HSE06 run on CoNb4C2S4 in P2/m finished: computed bandgap energy = 0.00 eV
r²SCAN run on ZrNiAu in I4mm finished: size of the Ni NMR quadrupolar coupling C_Q = 12.3 MHz, highest Ni NQR frequency = 6.14 MHz